Simulation summary

1. Ba2YbTaO6 (space group Fm-3m): PBEsol+U (remark: of the electrons alone, at long wavelengths, on the crystal relaxed again in that) optical refractive index 2.18